First-principles data

HSE06 run on tetragonal rutile tin dioxide, substitutional chromium impurity at the tin site (Cr_Sn), charge 0, spin 1, about D2h symmetry, nucleus: Cr with 6 O at 1.93 to 1.96 Å, part of the defect and with the most spin (remark: transition-metal guests' couplings missed their lab check; the orbital term is left out, and may be large) finished: principal ⁵³Cr hyperfine value (smallest in size) = 10.3 MHz, principal ⁵³Cr hyperfine value (middle in size) = 36.0 MHz, principal ⁵³Cr hyperfine value (largest in size) = 41.6 MHz, core-polarization part of the isotropic ⁵³Cr hyperfine coupling = 59.7 MHz
HSE06 run on rutile titanium dioxide, substitutional chromium impurity at the titanium site (Cr_Ti), charge 0, spin 1, about C2 symmetry, nucleus: Cr with 6 O at 1.76 to 2.08 Å, part of the defect and with the most spin (remark: transition-metal guests' couplings missed their lab check; the orbital term is left out, and may be large) finished: principal ⁵³Cr hyperfine value (smallest in size) = 9.95 MHz, principal ⁵³Cr hyperfine value (middle in size) = 35.6 MHz, principal ⁵³Cr hyperfine value (largest in size) = 41.5 MHz, core-polarization part of the isotropic ⁵³Cr hyperfine coupling = 58.4 MHz
HSE06 run on MgO (Fm-3m), Cr on Mg's site, charge 0, spin 2, about D4h symmetry, nucleus: Cr with 6 O at 2.07 to 2.20 Å, part of the defect and with the most spin (remark: transition-metal guests' couplings missed their lab check; the orbital term is left out, and may be large) finished: principal ⁵³Cr hyperfine value (smallest in size) = 25.8 MHz, principal ⁵³Cr hyperfine value (middle in size) = 25.8 MHz, principal ⁵³Cr hyperfine value (largest in size) = 46.7 MHz, core-polarization part of the isotropic ⁵³Cr hyperfine coupling = 51.9 MHz